DFT results

[PBEsol on r2SCAN geometries] ZrB2 (zirconium diboride) [#191], Pt solute, chemical potentials bounded by the elemental phases or spontaneous vacancy formation, competing compounds not considered (remark: the same calculation in r2SCAN missed its lab check; may not be converged with the cell's size; this route is in doubt): activation energy for Zr-vacancy-mediated diffusion at equilibrium under Zr-rich conditions, referenced to the most stable site = 13.34 eV, equilibrium E_a for Zr-vacancy-assisted diffusion from the ground-state site, B-rich = 6.66 eV
[optB86b-vdW on r2SCAN geometries] ZrSi2 (zirconium disilicide) [#63], Nb solute, chemical potentials bounded by the elemental phases or spontaneous vacancy formation, competing compounds not considered (remark: the same calculation in r2SCAN missed its lab check): activation energy for Zr-vacancy-mediated diffusion at equilibrium under Zr-rich conditions, referenced to the most stable site = 9.07 eV, equilibrium E_a for Zr-vacancy-assisted diffusion from the ground-state site, Si-rich = 6.52 eV
[PBEsol on r2SCAN geometries] ZrC (zirconium carbide) [#225], Mn solute, chemical potentials bounded by the elemental phases or spontaneous vacancy formation, competing compounds not considered (remark: the same calculation in r2SCAN missed its lab check; this route is in doubt): activation energy for Zr-vacancy-mediated diffusion at equilibrium under Zr-rich conditions, referenced to the most stable site = 10.72 eV, equilibrium E_a for C-vacancy-assisted diffusion from the ground-state site, Zr-rich = 3.43 eV, equilibrium E_a for Zr-vacancy-assisted diffusion from the ground-state site, C-rich = 9.75 eV, activation energy for C-vacancy-mediated diffusion at equilibrium under C-rich conditions, referenced to the most stable site = 6.33 eV